First-principles data

formula, space group, case, functional, remark, Bader charge of one O atom 3.8 Å from the defect center [e]
alpha-quartz SiO2, "P3221, #154", "fluorine in an interstitial position (F_i), q = +1", DFT (r2SCAN), "metastable, as the same atoms form a lower defect; a lower, rearranged state exists", -1.59